Computed values

| Formula | Space group | Case | Method | Remark | Result |
|---|---|---|---|---|---|
| BaLiSb | #187 | - | PET-MAD-S 1.6 (machine-learned potential) | - | lowest ω_opt(Γ) (< 0 if imaginary) 79.39 cm⁻¹ |
| LuInGa | P-6m2 | - | PBEsol | - | volume 21.0 Å³/atom |
| AlRu2Sc2 | #71 | +0.8% (001) biaxial strain | PBEsol | without LO-TO splitting | ω_max(Γ) 361 cm⁻¹ |
| Zn2SnSiSbP3 | P1 | - | r2SCAN | without LO-TO splitting | ω_max(Γ) 448 cm⁻¹ |